DFT results

At the LDA level, the rutile VO2 (100) surface (6.8 Å thick) shows a surface energy of 1.09 J/m².
At the PBE level, the (100) surface of Sc3Al2N5 (C2/m) (8.8 Å film) (remark: doubtful: it includes the strain energy of another functional's geometry) shows a surface energy of 3.01 J/m².